Simulation summary

TaN in P-6m2, Ca solute, rich limits from the elemental reference phases or the onset of spontaneous vacancy formation, neglecting secondary compound phases
functional: optB86b-vdW on r2SCAN geometries
remark: the same calculation in r2SCAN missed its lab check; a structure wasn't relaxed in its final electronic state; this route is in doubt
activation energy for Ta-vacancy-mediated diffusion at equilibrium under Ta-rich conditions, referenced to the most stable site: 6.61 eV
activation energy for Ta-vacancy-mediated diffusion at equilibrium under N-rich conditions, referenced to the most stable site: 3.94 eV